First-principles data

Within r2SCAN ΔSCF, an O atom (of a hydroxyl; neighbours Zn at 1.96 Å (which has 4 O), In at 2.20 Å (6 O), In at 2.63 Å (6 O); H at 0.997 Å; 1.0 Å from the defect) at interstitial H (charge +1; as a hydroxyl; nearest metals Zn at 2.4 Å, In at 2.5 Å, In at 2.8 Å, In at 3.0 Å and In at 3.1 Å) in non-crystalline In–Ga–Zn oxide with [In]:[Ga]:[Zn] = 5:1:3 (remark: a learned potential made the glass; without the cell's charged background, about 0.2 eV higher per unit of positive charge) is found to have an O 1s core-level binding energy shift relative to the O average in the defect-free film of 0.95 eV.

Within PW6B95-D3(BJ)//ωB97X-D3(BJ), the gas-phase protolysis Rh(acac)(cod) + CH3OH → Rh(CH3O)(cod) + Hacac (Hacac: acetylacetone (enol), acac: acetylacetonate, cod: 1,5-cyclooctadiene) (remark: the same calculation in ωB97M-V missed its lab check on transition metals' reaction enthalpies) is found to have a molar reaction enthalpy Δ_rH at T = 298 K of 127.9 kJ/mol.

A Cl atom (bonded to 3 W of the surface) of the adsorbed product of the step SiH2Cl2 → SiH2Cl* + Cl* on uncovered (110) face of tungsten (at a coverage of 0.88/nm²) was studied in RPBE ΔSCF on r2SCAN+rVV10 geometries (remark: not checked against measurements; the product may have lower forms), where its BE(Cl 2p3/2) + Φ(adsorbate-free surface) − BE(Cl 2p3/2, Cl bonded to Si in SiH2Cl2 gas) equals -2.04 eV.

An O atom (in CO2; bonded to C, and to Si of the surface) of reacted CO2 (inserted into a surface Si-Si bond) on Si(100)-(2×1), with one H on each dimer atom (coverage 0.85 per nm²) was studied in r2SCAN ΔSCF on r2SCAN+rVV10 geometries (remark: other products may be lower), where its binding energy E_b of the oxygen 1s level with respect to the vacuum level of the surface without adsorbates (calibrated to one measured line) equals 536.79 eV.

The recoil ejection of GeH2 from the surface of HF-modified H:Si0.5Ge0.5(100)-(2×1) (1.6 added HF/nm², originally one H per dimer atom) (kick along the outward normal to the group GeH2 as a whole, which has 1 Ge-Ge and 1 Ge-Si bonds to the surface and whose Ge lies 1.34 Å below the highest atom, 1.22 nm² cell at 0 K) was studied in PBEsol on r2SCAN geometries (remark: not checked against measurements), where its unrelaxed binding energy of GeH2 (cost of removal as a neutral unit, all atoms fixed) equals 4.35 eV.

A Mo substitutional on Al (MoAl) in α-AlF3 was studied in DD-RSH-CAM, where its FWHM at 300 K of the luminescence from electron capture by a centre of charge +1 equals 0.94 eV.

Within HSE06 on r2SCAN+rVV10 geometries, yttrium-doped Hf0.5Zr0.5O2 in the polar Pca2_1 phase, Y on 6.25% of cation sites with compensating V_O on 1.56% of O sites (in-plane lattice fixed to the polar phase's (001) plane at +1% biaxial strain, most stable orientation of this phase, one Hf15Zr15Y2O63 special quasirandom structure) (remark: not checked against measurements) is found to have a HOMO energy relative to the polar Pca2_1 film, anion-aligned of -0.01 eV and an anion-aligned conduction band edge, with the polar Pca21 film's conduction band edge as zero of 0.02 eV.

the gas-phase dissociative electron attachment e⁻ + Co(iPr-amd) → Co + iPr-amd⁻ (iPr-amd: N,N'-diisopropylacetamidinato) was studied in r2SCAN-D4//ωB97X-D3(BJ) (remark: not checked against measurements), where its E_th (thermochemical, 0 K) equals 1.26 eV.

Within ωB97X-D3(BJ), the product complex of the gas-phase protolysis Ru(EtCp)2 + HI → Ru(EtCp)I + EtCpH (singlet; EtCpH: 1-ethylcyclopentadiene) is found to have a d(H–C) for the bond formed by the reaction of 1.09 angstrom and a H-C Mayer bond order (bond formed by the reaction) of 0.94.

Within r2SCAN on r2SCAN+rVV10 geometries, reacted SiHCl3 (split into SiH (on Mo) and 3 × Cl (on Mo)) on bare Mo(110) (coverage 0.89 per nm²) (remark: other products may be lower) is found to have a Φ (with adsorbate) of 4.44 eV.

Within CCSD(T)//ωB97X-D3(BJ), the gas-phase ion-pair formation e⁻ + SnH2Br → SnHBr⁺ + H⁻ + e⁻ (remark: not checked against measurements) is found to have an E_th (thermochemical, 0 K) of 9.84 eV.

the gas-phase dissociation HfF2(NMe2)2 → HfF(NMe2)2 + F was studied in ωB97M-V//ωB97X-D3(BJ) (remark: not checked against measurements), where its D_0 equals 7.01 eV.

[Ge(H2PO4)2(OH)2(H2O)](aq) (trigonal bipyramidal, singlet, ligand bound by 2 phosphoryl O, protonated at phosphoryl O ×4; ligand, in any protonation state: phosphate) was studied in B3LYP-D4/C-PCM with 12 explicit outer waters (remark: a species may have a lower form), where its mean length of the Ge–O bonds to the ligand's phosphoryl donors equals 1.865 angstrom, its mean Ge–OH bond distance equals 1.778 angstrom, its mean Ge–O(aqua) distance equals 1.972 angstrom, its number of H-bonds donated by the solute to the outer waters equals 6 and its number of hydrogen bonds accepted from outer-sphere water molecules equals 6.

Within ωB97M-V//ωB97X-D3(BJ), gaseous W(NO)⁻ (anion of: nitrosyltungsten) (remark: a ground state's spin is unsure; spin-contaminated) is found to have a GS spin multiplicity of 3.

An In atom (neighbours O at 2.12, 2.15, 2.19, 2.24 and 2.51 Å; nearest metal Ga at 2.97 Å; 3.71 Å from the defect) at an O vacancy (charge +1; the missing O was bonded to 1 In and 2 Ga; nearest metals Ga at 1.7 Å, In at 1.9 Å, Ga at 2.3 Å, In at 2.7 Å and Ga at 3.5 Å) in amorphous oxide of In and Ga in the atomic ratio 1:2 was studied in r²SCAN (remark: a learned potential made the glass; this form is never the stable one in HSE06), where its spin-up minus spin-down s-electron count in the atomic PAW sphere equals 0.026 electrons, its p-electron spin moment of the atom within its PAW sphere equals 0.015 electrons and its local d spin magnetization in the PAW sphere equals 0.006 electrons.

An In atom (bonded to 5 O; 3.74 Å from the defect) at an O vacancy holding one H (charge -1; as H on metal; the missing O was bonded to 1 Ga and 3 Zn; nearest metals Zn at 1.7 Å, Zn at 1.8 Å, Zn at 2.3 Å, Ga at 2.8 Å and In at 3.5 Å) in non-crystalline In–Ga–Zn oxide with [In]:[Ga]:[Zn] = 1:2:1 was studied in LAK on r2SCAN geometries (remark: such values missed their lab check, which had only other elements; a learned potential made the glass; metals trap two of the electrons, and in HSE06 such forms are almost never as stable as charge +1), where its ¹¹⁵In nuclear quadrupole coupling constant (C_Q) equals -150 MHz.

the isolated neutral Pd–Pb diatomic system (lowest-energy state found, classical scattering from the repulsive branch, as a function of c.m. collision energy) was studied in scalar-relativistic Hartree-Fock (remark: not checked against measurements), where its momentum-transfer cross section at 100 eV equals 5.81 Å², its momentum-transfer cross section at 300 eV equals 3.81 Å², its momentum-transfer cross section at 1000 eV equals 2.18 Å² and its momentum-transfer cross section at 3000 eV equals 1.23 Å².

Within r2SCAN+rVV10//rev-vdW-DF2, the bond scission of adsorbed CH3CO that gives CH3C* and O* on ruthenium (10-11) (remark: not checked against measurements) is found to have a reaction energy for separately adsorbed reactants and products of -1.27 eV.

Within r²SCAN, C on O's site next to interstitial H in HfO2 in Pca21 (charge -3, at a 4-fold site of O, C1 symmetry, local vibrational mode: the 4th highest of 4) (remark: its lab check passed, but had no case like this) is found to have a harmonic isotopic shift Δν relative to ¹²C on ¹³C labeling of the defect's C atom of -25.1 cm-1.

Within r2SCAN+rVV10//rev-vdW-DF2, ligand dissociation over Si-terminated Mo5Si3(110) (*Mo(N(CH3)2) → *Mo + *N(CH3)2) (remark: this method puts whole depositions too far uphill) is found to have a reaction energy for separately adsorbed reactants and products of 0.41 eV.

the gas-phase dissociative ionization e⁻ + RuF2Cl2 → RuFCl2⁺ + F + 2 e⁻ was studied in PBE0-D3(BJ)//ωB97X-D3(BJ) (remark: not checked against measurements; a ground state's spin is unsure), where its E_th (thermochemical, 0 K) equals 12.91 eV.

the gas-phase dissociative electron attachment e⁻ + Mo(CO)5(PF3) → Mo(CO)5 + PF3⁻ was studied in PBE0-D3(BJ)//ωB97X-D3(BJ) (remark: not checked against measurements), where its E_th (thermochemical, 0 K) equals 1.86 eV.

Within G0W0 from r2SCAN + r2SCAN relaxation energies, a Co substitutional on C (CoC) in 3C-SiC in F-43m (remark: less sure for a partly filled d or f shell; not converged with the cell's size; not checked against measurements) is found to have a double donor level (+/2+) above E_v of 0.64 eV.

the isolated neutral Zr–Te diatomic system (lowest-energy state found, classical scattering from the repulsive branch, as a function of c.m. collision energy) was studied in scalar-relativistic MP2 (remark: not checked against measurements; less sure, as one determinant describes the pair poorly), where its momentum-transfer cross section at 100 eV equals 5.62 Å², its momentum-transfer cross section at 300 eV equals 3.47 Å², its momentum-transfer cross section at 1000 eV equals 1.89 Å² and its momentum-transfer cross section at 3000 eV equals 1.02 Å².

Within HSE06-D3(BJ)//r2SCAN+rVV10, clean m-ZrO2(-111) (1.33 nm² surface cell) is found to have an energy of the slab's highest occupied electronic state, with the vacuum level at zero of -7.57 eV and a lowest empty electronic level of the slab, measured from vacuum of -2.31 eV.

Within ωB97X-D3(BJ), the activated complex through which Rh(CH2CHCH2)(CO)2 and AlCl3 exchange ligands in the gas phase to form RhCl(CO)2 and Al(CH2CHCH2)Cl2 (step 1 of 2 along the singlet reaction coordinate) is found to have a scissile Rh–C bond distance of 2.15 angstrom, a MBO(Rh–C) for the bond broken during the reaction of 1.31, a scissile Al–Cl bond distance of 2.19 angstrom, a MBO(Al–Cl) for the bond broken during the reaction of 0.81, a d(Rh–Cl) for the bond formed by the reaction of 2.59 angstrom and a Rh-Cl Mayer bond order (bond formed by the reaction) of 0.40.

Within r2SCAN+rVV10//rev-vdW-DF2, the reaction Al(CH3CH(CH2)CH3)2(CH2CHCH2)* → Al(CH3CH(CH2)CH3)2* + CH2CHCH2* on Al/Co-terminated CoAl(110) (remark: the same calculation in rev-vdW-DF2 missed its lab check; a bond is so stretched that an adsorbate may be little more than its pieces; the program warned about an electronic state; no saddle, as the path falls straight to the products; the slab's lower magnetic state isn't used) is found to have an energy of the highest point on the proposed path relative to the adsorbed reactant of 0.08 eV.

Al0.67Sc0.33N (wurtzite), Zn content 4.17% and Si content 4.17% of cation sites (zero pressure, one Al28Sc16Si2Zn2N48 SQS, single-domain state) was studied in r2SCAN+rVV10 (remark: this method missed its lab check), where its piezoelectric charge coefficient (d33) equals 22.3 pm/V, its piezoelectric charge coefficient (d31) equals -8.1 pm/V, its piezoelectric charge coefficient (d15) equals -2.7 pm/V and its d33,f piezo coefficient of a clamped thin film (c-axis direction) equals 11.88 pm/V.

A H substitutional on O (HO) in anatase TiO2 (optimal growth conditions for doping, H at -0.71 eV and O at -3.99 eV on a chemical-potential scale where the pure elements are 0) was studied in r2SCAN with HSE06 band edges + a hydrogenic model with r2SCAN's band mass (remark: not checked against measurements), where its formation energy E_f of the defect with charge 0 for a Fermi level at the top of the valence band equals 1.17 eV.

A Si dangling bond (backed by two Si and one Ge, a centre of the Pb family) near the interface of SiO2 on Si0.75Ge0.25(001) strained to Si (0.9 Å into the Si0.75Ge0.25 from interface 1, total charge 0, reaction: Si-H → bare Si + H in a nearby bond) was studied in HSE (remark: one path at one site in one model; the products have a lower arrangement; this method missed its lab check), where its reaction energy equals 2.00 eV.

Within rev-vdW-DF2, dissociation of adsorbed cyclo[CCCH2CHCHCHCH2CH] into cyclo[CCCH2CHCHCCH2CH]* and H* on Rh(211) (remark: not checked against measurements) is found to have a reaction energy for separately adsorbed reactants and products of 0.36 eV.

Within r²SCAN, AlN (wurtzite), Ca content 25% and Si content 25% of cation sites (fully relaxed, single Al24Ca12Si12N48 SQS) (remark: the same calculation in r2SCAN+rVV10 missed its lab check; functionals disagree widely) is found to have a k_t² of 1.7 %.